Simulation summary

Formula	Space group	Case	Theory	Result
B$_5$Os$_6$	P6$_3$/mmc	no spin	r2SCAN meta-GGA	enthalpy of formation -0.2 eV atom⁻¹
NiS$_5$Sb$_2$Zn	P2/c	-	r2SCAN+rVV10	magnetic moment 0.0 μB/atom
Rh5BeAl4	P4/mmm	-	r2SCAN meta-GGA	volume per atom 13 Å^3/atom
PmTaBr8	P-1	-	r2SCAN meta-GGA	enthalpy of formation -1.5 eV atom⁻¹